DFT results

Rb2C2 (Pnma) was studied in r²SCAN, where its B/G equals 2.50, its vl equals 3.18 km/s, its S-wave velocity VS equals 1.62 km/s, its Debye sound velocity vD equals 1.82 km/s, its Debye temperature θD equals 180 K and its minimum lattice thermal conductivity equals 0.40 W/(m K).